Q: What does LDA on r2SCAN+rVV10 geometries give for bulk antipolar orthorhombic (Pbca) ZrO2 (remark: not checked against measurements)?
A: The total energy relative to the bulk m-phase (P21/c) is 26.4 meV per cation.

Task: estimate the transition-state theory on HSE06-D3(BJ)//r2SCAN+rVV10 result for the reaction [C2H5O]* + Hf(NMe2)4 → NMe2* + [C2H5O]Hf(NMe2)3 (Hf(NMe2)4 = tetrakis(dimethylamido)hafnium) at a full inhibitor layer of ethanol (bound by EtOH + OH* → C2H5O* + H2O; 5.4 per nm²) on a-Al₂O₃ with a surface OH coverage of 7.2 per nm² (lateral cell area 1.11 nm², under 10 Pa of gas) (remark: not checked against measurements; from a constrained structure, not a true saddle; in the adsorbed product the ligand only bridges to the surface; one patch of a glass that a learned potential made; the products lie above the transition state; the slab has a lower form; with estimated vibrations).
Answer: log10(k_−1/s⁻¹) for the reverse step at 250 °C 9.4

Q: What does HISS give for the O-site Cl dopant in a-InGaZnO₄ (O site with d(O–Ga) = 1.82 Å and d(O–In) = 2.10, 2.11 Å in the defect-free cell, ε_F at CBM, μ = ½E(Cl₂) and ½E(O₂)) (remark: a learned potential made the glass; not checked against measurements; one site in one model)?
A: The defect formation energy, q = +1 is 1.54 eV and the defect formation energy, q = -1 is 2.64 eV.

Q: What does r2SCAN+rVV10 give for an F atom (bonded to C) of intact adsorbed CF on pristine Cu(111) (adsorbate coverage of 1.14 per nm²)?
A: The bonded F–C distance is 1.31 Å and the Δz above the uppermost heavy atom of the adsorbate-free surface is 2.6 Å.

Q: What does DFT-LDA give for perovskite SrTiO3 with 4 La for Sr and 4 Sc for Ti in 8 formula units (one quasi-random cell, stress-free, space group P1, pseudocubic axes a ≤ b ≤ c) (remark: not checked against measurements)?
A: The lattice parameter a is 3.922 Å, the length of lattice vector b is 3.924 Å, the lattice constant c is 3.936 Å, the V_f.u. is 60.58 Å³, the average cation–anion–cation bond angle between linked octahedra is 157.1 ° and the greatest deviation of any interaxial angle from 90° is 0.2 °.

Task: estimate the HSE result for interstitial H near the interface of Al2O3 on As-terminated In0.5Ga0.5As(001) (in In₀.₅Ga₀.₅As, 1.6 Å from interface 2 (lower As-terminated In₀.₅Ga₀.₅As(001) face/Al₂O₃), bonded to 1 As for q = +1 and 1 As for q = -1) (remark: one site in one model; a metastable level; its depth differs with its charge; this method missed its lab check; includes rebonding).
Answer: ΔQ between the relaxed geometries of charge states 0 and -1 18.1 amu^½ Å

Q: What does harmonic transition-state theory on RPBE//rev-vdW-DF2 give for the splitting of adsorbed SiClI into adsorbed SiI and one chlorine adatom on the silicon-terminated (101̄1) plane of hexagonal MoSi₂?
A: The log10 of the backward rate constant in site⁻¹ s⁻¹ at 300 °C and unit coverages is 6.7.

Q: What does RPBE//r2SCAN+rVV10 give for the reaction O-H* + WF6 → O-WF5* + HF (first ligand exchange) on hydroxylated monoclinic HfO₂(1̄11) with 2.3×10¹⁴ cm⁻² terminal and 2.3×10¹⁴ cm⁻² bridging OH groups (periodic surface cell, 1.31 nm²) (remark: r2SCAN+rVV10 missed its lab check on barriers; other bonds change too; the saddle covers only part of the step)?
A: The activation barrier relative to the adsorbed state is 0.38 eV, the transition-state energy relative to the separated reactants is 0.19 eV and the E_a,rev (from adsorbed products) is 0.34 eV.

Task: estimate the r²SCAN result for O vacancy in the vicinity of the a-InGaZnO₄/a-SiO₂ interface (model no. 2) (1.8 Å into the amorphous SiO2 from interface 2, total charge 0, reaction: the O vacancy + H2 → 2 H on its cations) (remark: one path at one site in one model; not checked against measurements).
Answer: energy barrier from the initial state to the transition state 1.70 eV, activation energy for the reverse reaction, E_a,r 1.94 eV and total-energy change from initial to final state -0.24 eV

Q: What does transition-state theory on r2SCAN+rVV10 give for (benzene)(1,3-cyclohexadiene)ruthenium adsorbed on a full inhibitor layer of bis(dimethylamino)dimethylsilane (bound by SiMe2(NMe2)2 + H* → SiC4H12N* + C2H7N; 2.1 per nm²), less one molecule per cell, on a-SiO₂ with a surface OH coverage of 4.1 per nm² (lateral cell area 1.45 nm², under 10 Pa of gas) (remark: not checked against measurements; one patch of a glass that a learned potential made; the reference layer relaxed to a lower form; the slab has a lower form; with estimated vibrations)?
A: The base-10 logarithm of the equilibrium fractional coverage of the intact adsorbate at 250 °C, without reactions is -7.3.

Q: What does BEEF-vdW + harmonic transition-state theory on rescaled rev-vdW-DF2 geometries and vibrations give for N out-diffusion at Si-terminated TaSi₂(101̄2) (θ_N = 1.0 nm⁻², IS: lowest subsurface minimum at depth ≤ 2.15 Å, FS: lowest on-surface minimum) (remark: not checked against measurements)?
A: The log₁₀(k/s⁻¹) at 200 °C is 8.4, the log₁₀(k/s⁻¹) at 300 °C is 9.2 and the log₁₀(k/s⁻¹) at 400 °C is 9.8.

Q: What does B2GP-PLYP-D3(BJ)//ωB97X-D3(BJ) give for the gas-phase ion-pair formation e⁻ + SnCl2(SMe2) → SnCl2⁻ + Me2S⁺ + e⁻ (remark: not checked against measurements)?
A: The E_th (thermochemical, 0 K) is 7.88 eV.